[r²SCAN+rVV10] AuSiTe [C2/m]: ε″ (interband, 3 eV) = 12, ε″ (interband, 5 eV) = 7.2
[r2SCAN] FeNi6Pd [P4/mmm, no. 123]: ε″ (interband, 3 eV) = 11, ε″ (interband, 5 eV) = 5.0
[r²SCAN+rVV10] La5Sn2N2 [P4/mmm, no. 123]: ε″ (interband, 3 eV) = 13, ε″ (interband, 5 eV) = 7.1
[r2SCAN] YCoAl3 [Pnma, no. 62]: ε″ (interband, 0.5 eV) = 59, ε″ (interband, 0.75 eV) = 52, ε″ (interband, 1 eV) = 36, ε″ (interband, 1.25 eV) = 23, ε″ (interband, 1.5 eV) = 16, ε″ (interband, 2 eV) = 13
[r2SCAN] Sr2Pt3Al4Ge [P-4m2, no. 115]: ε″ (interband, 3 eV) = 5.7, ε″ (interband, 5 eV) = 6.1
[r2SCAN] Mg3Rh4B2 [P2/m, no. 10]: ε″ (interband, 0.5 eV) = 62, ε″ (interband, 0.75 eV) = 37, ε″ (interband, 1 eV) = 29, ε″ (interband, 1.25 eV) = 22, ε″ (interband, 1.5 eV) = 20, ε″ (interband, 2 eV) = 18
[r2SCAN] Mg2Pd6B [Fm-3m, no. 225]: ε″ (interband, 0.5 eV) = 24, ε″ (interband, 0.75 eV) = 20, ε″ (interband, 1 eV) = 25, ε″ (interband, 1.25 eV) = 47, ε″ (interband, 1.5 eV) = 40, ε″ (interband, 2 eV) = 21
[r²SCAN+rVV10] Ba2Au3ZnBi4 [P-4m2, no. 115]: ε″ (interband, 3 eV) = 14, ε″ (interband, 5 eV) = 6.5